| Compound | Case | Method | Remark | QTAIM (Bader) charge of the reacting H atom at the transition state [e] | QTAIM (Bader) charge of the reacting O atom at the transition state [e] | QTAIM (Bader) charge of the reacting Ti atom at the transition state [e] | QTAIM (Bader) charge of the reacting Br atom at the transition state [e] |
|---|---|---|---|---|---|---|---|
| a-SiO₂ surface, OH coverage 4.1 nm⁻² | reaction O-H* + O-TiBr3* → (O)2TiBr2* + HBr (later ligand exchange; following O-H* + TiBr4 → O-TiBr3* + HBr; the grafted Ti is bonded to one O and one OH of the surface), 1.45 nm² cell | r2SCAN+rVV10 | one patch of a glass that a learned potential made | 0.57 | -1.45 | 2.09 | -0.64 |